Computed values

amorphous indium gallium oxide (1:2 In:Ga) with one O replaced by F, at an O site originally bonded to Ga at 1.88 Å, Ga at 1.94 Å, Ga at 2.03 Å, Ga at 2.07 Å, Fermi level at the conduction band minimum, against ½F2 and ½O2
functional: HSE06 (relaxed in HSE06)
remark: a learned potential made the glass; not checked against measurements; one site in one model
formation energy of the defect in the +1 charge state: -0.31 eV

interstitial O in a non-crystalline In-Ga-Zn mixed oxide (In:Ga:Zn = 2:1:3 by moles of metal), at a site where it rests at charge 0 as a peroxide ion, with O bonded to Ga at 1.91 Å, In at 2.38 Å, and O bonded to Zn at 2.01 Å, Zn at 2.02 Å, Zn at 2.15 Å, Fermi level at the conduction band minimum, against ½O2
functional: HISS
remark: a learned potential made the glass; not checked against measurements, and a related check on crystals missed; one site in one model
formation energy of the defect in the 0 charge state: 0.75 eV

interstitial O in a non-crystalline In-Ga-Zn mixed oxide (In:Ga:Zn = 3:1:2 by moles of metal), at a site where it rests at charge 0 as a peroxide ion, with O bonded to Ga at 1.92 Å, Zn at 1.98 Å, and O bonded to Ga at 2.02 Å, Ga at 2.09 Å, Fermi level at the conduction band minimum, against ½O2
functional: HISS
remark: a learned potential made the glass; not checked against measurements, and a related check on crystals missed; a single hole may be bound too weakly; one site in one model
formation energy of the defect in the -1 charge state: 0.89 eV

SiCl2CH3 adsorbed on Si-terminated Mo3Si(110)
functional: optB88-vdW//rev-vdW-DF2
remark: the same calculation in rev-vdW-DF2 missed its lab check
formation energy (gas-phase reference states: CH4, SiH4, HCl, H2): -2.75 eV